| formula | symmetry | theory | result |
|---|---|---|---|
| YSeBr | Pmmn | DFT-HSE06 | theoretical direct band gap 3.25 eV |
| Ag5Hg4P8Cl5 | C2/m | r²SCAN+rVV10 | net spin moment 0.0 μB/atom |
| calcium pyrophosphate | C2/m | DFT-r2SCAN | electronic dielectric constant 2.64; lowest zone-center optical phonon frequency 91 cm⁻¹; maximum zone-center phonon frequency with LO-TO splitting 1217 cm⁻¹ |
| Na2GaAlSi2O8 | P2_1 | DFT-r2SCAN | net spin moment 0.0 μB/atom |